Relaxed structures from a DFT study of interstitial Ni at the perfect basal screw dislocation in GaN (P63mc)

They can include metastable forms and reference structures, such as a clean host or a free molecule. Learned potentials proposed many of the starting structures, and made any amorphous part.

The defect in the dipole's cell (Ga288N288Ni, charge +1, net moment 1 μB), relaxed in r2SCAN:
577
Lattice="16.6421 -15.5336 1.5917 16.5744 15.5336 -1.592 0 0 12.7345" pbc="T T T"
N 23.263 7.49 -0.734
Ga 10.371 8.067 -0.614
N 12.211 7.443 -0.466
Ga 21.423 8.121 -0.546
N 21.434 10.065 -0.509
Ga 12.217 10.664 -0.469
N 21.413 4.933 -0.449
Ga 12.221 5.493 -0.414
N 17.738 7.466 -0.421
Ga 15.897 8.095 -0.402
N 15.902 10.044 -0.396
Ga 17.739 10.689 -0.4
N 15.902 4.866 -0.323
Ga 17.732 5.518 -0.345
N 17.736 12.638 -0.32
Ga 15.899 13.268 -0.287
N 12.205 2.262 -0.188
N 17.717 2.275 -0.165
Ga 15.884 2.917 -0.159
Ga 23.051 0.533 -0.014
N 15.931 -0.317 0.136
N 21.368 -0.318 0.138
Ga 17.755 0.33 0.112
Ga 12.241 0.318 0.177
N 3.859 2.279 0.214
Ga 29.74 2.917 0.192
N 17.766 -2.901 0.333
Ga 15.925 -2.267 0.3
N 26.024 2.281 0.287
N 12.247 -2.912 0.385
Ga 21.462 -2.27 0.432
N 10.431 -0.32 0.374
Ga 10.414 -2.262 0.526
N 10.405 -5.481 0.637
Ga 7.609 2.903 0.566
N 7.612 4.853 0.622
Ga 26.077 5.541 0.584
Ga 23.305 -4.863 0.686
N 23.3 -2.889 0.696
Ga 24.265 3.066 0.714
Ga 6.701 -4.835 0.921
N 24.228 4.955 0.87
Ga 24.2 8.101 0.853
N 27.021 -5.515 0.962
N 6.691 -2.883 0.956
Ga 9.443 5.482 0.974
N 9.432 7.438 0.967
Ga 27.03 -2.274 1.108
Ga 20.481 5.559 1.149
N 20.495 7.495 1.063
Ga 13.138 8.079 1.132
N 13.143 10.029 1.125
Ga 20.504 10.691 1.104
N 28.86 -2.919 1.228
Ga 4.855 -2.264 1.171
N 9.392 2.249 1.244
N 13.149 4.855 1.199
N 18.659 4.878 1.249
N 14.979 7.452 1.191
Ga 18.654 8.113 1.164
N 18.662 10.058 1.183
Ga 14.98 10.675 1.199
N 27.037 -0.318 1.27
Ga 6.645 0.354 1.318
N 20.467 2.282 1.317
Ga 14.981 5.502 1.258
N 14.98 12.625 1.29
Ga 18.66 13.273 1.28
N 4.839 -0.314 1.393
Ga 28.863 0.32 1.431
Ga 13.134 2.909 1.394
Ga 18.633 2.927 1.399
N 32.537 -0.316 1.469
Ga 1.15 0.331 1.488
N 14.969 2.27 1.45
N 14.997 -13.261 1.728
N 18.716 -0.31 1.735
Ga 15 0.323 1.707
Ga 20.546 0.35 1.74
Ga 18.679 -12.611 1.757
N 13.178 -0.321 1.784
N 28.8 2.264 1.774
Ga 4.794 2.927 1.845
N 18.694 -10.66 1.916
Ga 15.011 -10.03 1.919
N 15.009 -2.908 1.907
Ga 18.688 -2.265 1.915
Ga 26.969 2.907 1.925
N 13.172 -10.671 1.975
Ga 20.531 -10.024 2.007
N 15.004 -8.08 1.991
Ga 18.688 -7.445 2.015
N 18.692 -5.493 2.006
Ga 15.006 -4.858 1.993
N 20.525 -2.916 2.017
Ga 13.17 -2.269 1.951
Ga 9.445 0.321 1.956
N 6.589 2.245 2.031
N 20.53 -8.073 2.107
Ga 13.165 -7.443 2.053
N 13.169 -5.496 2.068
Ga 20.53 -4.876 2.081
Ni 23.901 1.077 2.054
N 26.978 4.851 2.146
N 9.473 -8.056 2.209
Ga 9.472 -4.846 2.244
N 9.464 -2.898 2.157
Ga 6.662 5.484 2.204
Ga 24.237 -7.458 2.322
N 24.245 -5.49 2.31
Ga 24.292 -2.42 2.315
N 7.633 -5.481 2.49
Ga 7.641 -2.249 2.539
N 24.508 -0.527 2.486
N 23.181 2.594 2.547
Ga 23.267 5.487 2.527
N 23.269 7.448 2.462
Ga 26.111 -4.91 2.556
N 10.389 4.848 2.604
Ga 10.375 8.053 2.578
Ga 21.433 8.104 2.646
N 26.122 -2.969 2.667
N 21.4 4.935 2.74
N 12.216 7.438 2.719
N 21.437 10.055 2.677
Ga 12.227 10.649 2.719
N 3.922 -2.893 2.763
Ga 29.786 -2.277 2.847
N 7.689 -0.307 2.757
Ga 10.377 2.904 2.833
Ga 12.223 5.489 2.77
Ga 17.737 5.514 2.84
N 17.74 7.463 2.763
Ga 15.898 8.092 2.783
N 15.902 10.041 2.789
Ga 17.739 10.688 2.786
Ga 21.341 2.999 2.86
N 15.906 4.865 2.861
N 17.737 12.636 2.864
Ga 15.9 13.267 2.898
N 29.784 -0.325 3.016
Ga 3.903 0.343 3.034
Ga 26.218 0.271 2.976
N 12.204 2.261 2.995
N 17.726 2.276 3.021
Ga 15.891 2.916 3.025
N 2.078 -0.311 3.053
Ga 31.615 0.322 3.079
N 17.755 -13.257 3.326
Ga 15.924 -12.618 3.334
N 15.937 -0.318 3.314
Ga 17.762 0.331 3.29
N 21.469 -0.39 3.439
Ga 12.24 0.317 3.359
N 3.859 2.278 3.397
Ga 29.741 2.911 3.376
N 15.932 -10.669 3.497
Ga 17.769 -10.028 3.513
N 17.771 -2.904 3.515
Ga 15.928 -2.269 3.483
N 26.021 2.223 3.539
N 21.461 -10.656 3.6
Ga 12.247 -10.034 3.591
N 17.766 -8.079 3.598
Ga 15.926 -7.444 3.584
N 15.931 -5.493 3.586
Ga 17.768 -4.858 3.589
N 12.246 -2.914 3.568
Ga 21.413 -2.362 3.634
N 10.43 -0.321 3.556
N 12.236 -8.084 3.65
Ga 21.46 -7.455 3.716
N 21.463 -5.495 3.702
Ga 12.244 -4.859 3.665
Ga 10.413 -2.264 3.709
Ga 7.609 2.901 3.749
Ga 10.401 -7.434 3.795
N 10.404 -5.487 3.824
N 7.612 4.852 3.806
Ga 26.052 5.5 3.785
N 23.301 -8.092 3.892
Ga 23.305 -4.893 3.896
N 23.295 -2.913 3.919
Ga 23.295 -0.234 3.946
Ga 24.201 8.094 4.033
Ga 6.701 -4.838 4.106
N 6.691 -2.885 4.14
Ga 24.216 2.902 4.138
N 24.222 4.861 4.116
N 27.031 -5.533 4.162
Ga 9.444 5.477 4.16
N 9.435 7.43 4.157
Ga 27.048 -2.318 4.312
Ga 20.489 5.54 4.347
N 20.498 7.481 4.256
Ga 13.14 8.076 4.319
Ga 18.657 8.106 4.349
N 13.146 10.024 4.317
Ga 20.505 10.688 4.287
N 28.877 -2.937 4.418
Ga 4.855 -2.264 4.355
N 9.392 2.248 4.426
N 13.149 4.854 4.384
N 18.662 4.876 4.438
Ga 14.982 5.501 4.441
N 14.98 7.45 4.375
N 18.664 10.053 4.367
Ga 14.983 10.671 4.386
N 27.105 -0.37 4.539
Ga 6.644 0.353 4.502
N 20.474 2.269 4.503
N 14.986 12.62 4.477
Ga 18.661 13.272 4.465
N 4.838 -0.314 4.576
N 14.969 2.268 4.63
Ga 13.135 2.908 4.577
Ga 18.643 2.927 4.59
N 32.539 -0.317 4.654
Ga 1.152 0.33 4.671
Ga 28.901 0.31 4.651
N 14.998 -13.264 4.91
Ga 18.678 -12.612 4.94
N 18.689 -0.319 4.914
Ga 14.999 0.321 4.886
Ga 20.503 0.339 4.936
N 13.177 -0.323 4.965
N 28.822 2.257 4.965
Ga 4.794 2.925 5.029
N 18.693 -10.662 5.099
Ga 15.01 -10.032 5.102
N 15.008 -2.91 5.088
Ga 13.169 -2.27 5.133
Ga 18.68 -2.272 5.107
Ga 9.444 0.32 5.139
Ga 26.997 2.904 5.122
N 13.172 -10.676 5.159
Ga 20.53 -10.027 5.191
N 15.004 -8.082 5.175
Ga 13.165 -7.446 5.235
Ga 18.686 -7.448 5.199
N 18.687 -5.498 5.192
Ga 15.005 -4.86 5.175
N 20.514 -2.93 5.24
N 6.589 2.244 5.215
N 20.528 -8.078 5.292
N 13.169 -5.498 5.25
Ga 20.525 -4.884 5.287
N 9.463 -2.9 5.341
N 26.993 4.847 5.337
N 9.465 -8.084 5.396
Ga 9.471 -4.848 5.428
Ga 6.662 5.48 5.39
Ga 24.239 -7.472 5.511
N 24.249 -5.512 5.503
N 24.352 -0.465 5.497
Ga 24.297 -2.405 5.579
N 23.267 7.454 5.647
N 7.634 -5.487 5.673
Ga 26.106 -4.918 5.748
Ga 7.641 -2.249 5.722
Ga 23.269 5.506 5.71
N 23.205 2.185 5.833
N 10.389 4.845 5.79
Ga 10.373 8.058 5.767
Ga 21.431 8.108 5.83
N 26.118 -2.974 5.863
N 3.923 -2.895 5.946
N 7.689 -0.308 5.939
N 21.433 4.871 5.921
N 12.214 7.439 5.904
N 17.738 7.461 5.947
N 21.437 10.055 5.862
Ga 12.221 10.653 5.905
Ga 29.795 -2.284 6.038
Ga 10.377 2.902 6.018
N 15.903 4.864 6.046
Ga 12.222 5.49 5.954
Ga 17.734 5.513 6.024
Ga 15.898 8.091 5.967
N 15.904 10.04 5.975
Ga 17.741 10.685 5.97
N 17.739 12.633 6.05
Ga 26.107 0.291 6.107
Ga 21.413 2.919 6.056
Ga 15.903 13.265 6.085
N 2.079 -0.313 6.238
N 29.811 -0.334 6.221
Ga 3.903 0.342 6.218
N 12.204 2.261 6.177
N 17.721 2.273 6.201
Ga 15.887 2.916 6.206
Ga 31.629 0.322 6.272
N 17.756 -13.258 6.509
Ga 15.926 -12.619 6.516
N 15.924 -0.32 6.497
Ga 12.238 0.317 6.541
Ga 17.746 0.329 6.471
N 21.463 -0.333 6.583
N 3.86 2.277 6.581
Ga 29.754 2.913 6.564
N 15.933 -10.67 6.68
Ga 17.769 -10.029 6.697
N 12.245 -2.916 6.75
N 17.76 -2.908 6.701
Ga 15.922 -2.27 6.667
N 10.429 -0.321 6.738
N 26.015 2.229 6.704
N 21.461 -10.657 6.784
Ga 12.252 -10.032 6.775
N 12.237 -8.084 6.834
N 17.766 -8.079 6.784
Ga 15.926 -7.445 6.767
N 15.928 -5.495 6.77
Ga 12.242 -4.862 6.847
Ga 17.764 -4.86 6.774
Ga 21.461 -2.293 6.822
Ga 23.262 0.336 6.812
Ga 21.459 -7.462 6.903
N 21.462 -5.51 6.89
Ga 10.413 -2.264 6.891
Ga 7.609 2.901 6.935
Ga 10.398 -7.442 6.975
N 10.403 -5.494 7.006
N 7.612 4.85 6.991
Ga 26.054 5.502 6.963
N 23.301 -8.098 7.08
Ga 23.301 -4.902 7.085
N 23.283 -2.953 7.105
Ga 24.203 8.102 7.215
Ga 6.701 -4.838 7.287
N 6.691 -2.886 7.323
Ga 24.227 2.913 7.279
N 24.218 4.853 7.284
Ga 9.444 5.478 7.345
N 9.434 7.43 7.342
N 27.025 -5.526 7.354
N 20.5 7.464 7.431
Ga 4.856 -2.264 7.538
Ga 27.044 -2.294 7.495
Ga 20.496 5.517 7.513
Ga 13.137 8.08 7.503
Ga 18.66 8.101 7.53
N 13.143 10.029 7.502
Ga 20.505 10.69 7.47
N 28.869 -2.932 7.603
N 9.393 2.248 7.611
N 13.146 4.856 7.568
N 18.661 4.875 7.619
Ga 14.978 5.502 7.624
N 14.977 7.452 7.559
N 18.667 10.049 7.551
Ga 14.98 10.673 7.569
Ga 18.662 13.273 7.648
N 27.062 -0.346 7.67
Ga 6.645 0.353 7.686
N 20.46 2.27 7.691
N 14.98 12.623 7.661
N 4.839 -0.315 7.76
N 32.547 -0.319 7.845
Ga 28.872 0.313 7.819
N 14.964 2.269 7.812
Ga 13.131 2.91 7.76
Ga 18.636 2.927 7.768
Ga 1.156 0.33 7.858
N 15.008 -13.264 8.097
Ga 18.679 -12.612 8.123
N 13.17 -0.323 8.148
N 18.674 -0.32 8.09
Ga 14.989 0.322 8.067
Ga 20.486 0.34 8.097
N 28.819 2.261 8.143
Ga 4.794 2.926 8.213
N 13.179 -10.674 8.343
N 18.694 -10.662 8.283
Ga 15.015 -10.03 8.286
N 15.004 -2.911 8.273
Ga 13.166 -2.271 8.316
Ga 18.682 -2.272 8.284
Ga 9.446 0.32 8.323
Ga 26.996 2.91 8.289
Ga 20.531 -10.027 8.376
N 15.005 -8.081 8.359
Ga 13.166 -7.445 8.418
Ga 18.69 -7.444 8.383
N 13.168 -5.497 8.434
N 18.693 -5.492 8.374
Ga 15.004 -4.86 8.359
N 20.521 -2.907 8.407
N 6.59 2.244 8.399
N 20.528 -8.079 8.48
Ga 20.531 -4.864 8.462
N 9.465 -2.898 8.524
N 24.316 -0.341 8.464
N 26.994 4.854 8.514
N 9.463 -8.084 8.579
Ga 9.473 -4.846 8.609
Ga 6.661 5.482 8.574
Ga 24.239 -7.468 8.698
N 24.248 -5.513 8.687
Ga 24.256 -2.286 8.682
N 23.267 7.463 8.823
N 7.635 -5.482 8.856
Ga 26.087 -4.879 8.926
Ga 7.642 -2.249 8.905
Ga 23.264 5.518 8.878
Ga 10.369 8.074 8.946
N 26.077 -2.925 9.034
N 23.183 2.231 8.979
N 10.389 4.846 8.974
Ga 21.428 8.109 9.005
N 21.437 10.056 9.043
N 3.923 -2.894 9.13
N 7.69 -0.308 9.123
N 21.427 4.886 9.105
Ga 12.219 5.495 9.137
N 12.209 7.445 9.087
N 17.736 7.463 9.128
Ga 15.897 8.094 9.149
Ga 12.214 10.663 9.086
Ga 29.788 -2.277 9.22
Ga 26.067 0.315 9.247
Ga 10.377 2.903 9.203
Ga 21.39 2.939 9.236
N 15.9 4.866 9.227
Ga 17.731 5.516 9.203
N 15.903 10.042 9.157
Ga 17.74 10.686 9.151
N 17.737 12.635 9.231
Ga 15.901 13.268 9.266
N 2.082 -0.312 9.424
N 29.793 -0.327 9.393
Ga 3.905 0.343 9.402
N 12.205 2.261 9.363
N 17.71 2.275 9.38
Ga 15.879 2.918 9.388
Ga 31.618 0.322 9.451
Ga 17.726 0.33 9.643
N 17.761 -13.258 9.695
Ga 15.932 -12.617 9.702
N 15.911 -0.321 9.677
N 21.433 -0.313 9.746
Ga 12.24 0.318 9.727
Ga 29.754 2.916 9.741
Ga 15.921 -2.27 9.849
Ga 23.228 0.373 9.811
N 3.86 2.278 9.766
N 15.936 -10.668 9.865
Ga 17.772 -10.025 9.881
N 12.246 -2.913 9.935
N 17.761 -2.908 9.881
N 10.431 -0.32 9.924
N 26.005 2.256 9.867
N 21.461 -10.658 9.969
Ga 12.255 -10.029 9.955
N 12.238 -8.08 10.017
N 17.767 -8.076 9.967
Ga 15.927 -7.443 9.951
N 15.928 -5.493 9.953
Ga 12.244 -4.859 10.03
Ga 17.765 -4.858 9.955
Ga 21.457 -2.274 9.994
Ga 21.463 -7.449 10.083
N 21.47 -5.493 10.067
Ga 10.413 -2.262 10.075
Ga 7.61 2.902 10.118
Ga 26.058 5.522 10.138
Ga 10.401 -7.435 10.155
N 10.404 -5.488 10.188
Ga 23.307 -4.857 10.249
N 7.612 4.851 10.174
N 23.299 -8.097 10.264
N 23.292 -2.895 10.253
Ga 24.219 2.963 10.397
N 24.221 4.894 10.447
Ga 24.204 8.114 10.393
N 27.016 -5.506 10.529
Ga 6.7 -4.833 10.47
N 6.691 -2.882 10.506
Ga 9.443 5.482 10.525
N 9.43 7.435 10.519
N 20.496 7.481 10.611
Ga 4.856 -2.262 10.721
Ga 27.024 -2.272 10.664
Ga 20.482 5.54 10.689
N 14.977 7.453 10.742
Ga 13.137 8.083 10.684
Ga 18.655 8.107 10.712
N 13.142 10.033 10.679
N 18.664 10.054 10.734
Ga 20.503 10.693 10.651
N 28.853 -2.92 10.783
N 27.034 -0.322 10.83
N 9.393 2.249 10.796
N 13.146 4.857 10.75
N 18.653 4.882 10.799
Ga 14.978 5.504 10.808
Ga 14.979 10.676 10.75
N 14.977 12.626 10.841
Ga 18.66 13.274 10.83
N 4.84 -0.313 10.945
Ga 6.646 0.355 10.869
N 20.438 2.287 10.871
Ga 13.132 2.91 10.945
Ga 18.616 2.935 10.946
N 32.541 -0.317 11.024
Ga 1.153 0.332 11.04
Ga 28.854 0.318 10.991
N 14.966 2.27 10.999
Ga 20.43 0.354 11.244
N 15.007 -13.263 11.278
Ga 18.68 -12.61 11.309
N 13.176 -0.321 11.335
N 18.642 -0.322 11.26
Ga 14.998 0.322 11.258
N 28.819 2.266 11.318
Ga 4.795 2.928 11.397
Ga 27.005 2.927 11.443
N 13.18 -10.671 11.524
N 18.695 -10.66 11.467
Ga 15.016 -10.028 11.469
N 15.006 -8.079 11.542
Ga 15.006 -4.857 11.543
N 15.007 -2.908 11.458
Ga 13.169 -2.269 11.501
Ga 18.681 -2.273 11.463
Ga 9.446 0.321 11.508
Ga 20.532 -10.023 11.558
Ga 13.168 -7.441 11.601
Ga 18.69 -7.441 11.566
N 13.169 -5.494 11.618
N 18.693 -5.489 11.558
Ga 20.532 -4.86 11.637
N 20.524 -2.905 11.582
N 24.294 -0.297 11.6
N 6.59 2.245 11.583
N 20.53 -8.073 11.659
N 9.465 -2.894 11.707
N 26.996 4.869 11.689
N 9.466 -8.067 11.76
Ga 9.474 -4.841 11.792
Ga 24.245 -2.243 11.85
Ga 6.663 5.486 11.755
Ga 24.238 -7.457 11.874
N 24.245 -5.496 11.858
N 7.636 -5.473 12.037
N 23.161 2.382 12.046
Ga 23.254 5.555 12.041
Ga 26.082 -4.861 12.104
Ga 7.641 -2.248 12.089
N 26.066 -2.902 12.214
N 10.389 4.848 12.156
N 3.922 -2.891 12.312
N 7.69 -0.307 12.307
Ga 29.784 -2.273 12.397
Ga 26.045 0.336 12.418
Ga 10.377 2.905 12.386
Ga 21.355 3.004 12.398
N 2.079 -0.311 12.606
N 29.787 -0.323 12.564
Ga 3.903 0.344 12.585
Ga 31.614 0.325 12.63
N 17.757 -13.256 12.878
Ga 15.926 -12.616 12.886
N 15.934 -10.667 13.049
Ga 12.258 -10.023 13.136
Ga 17.77 -10.026 13.064
N 17.767 -8.076 13.149
Ga 15.927 -7.442 13.135
N 15.93 -5.492 13.137
Ga 17.767 -4.855 13.14
N 21.462 -10.654 13.151
N 12.24 -8.075 13.199
N 21.47 -5.494 13.246
Ga 12.245 -4.857 13.215
Ga 21.463 -7.451 13.264
Ga 10.404 -7.426 13.337
N 23.302 -8.091 13.444
